First-principles data

## methylated amorphous SiO2 (a model of SiOCH), with 2.8 Si-CH3 and 1.4 OH per nm², reaction Ru(acac)2(CO)2 → Ru(acac)2(CO)* + CO (Ru(acac)2(CO)2 = bis(acetylacetonato)dicarbonylruthenium), 1.45 nm² cell, gas at 10 Pa
transition-state theory on HSE06-D3(BJ)//r2SCAN+rVV10 results
remark: r2SCAN+rVV10 missed its lab check on sticking probabilities; one patch of a glass that a learned potential made; the slab may have a lower form; with estimated vibrations
log10 of the rate constant of the reaction from the adsorbed state in s⁻¹ (250 °C): -3.3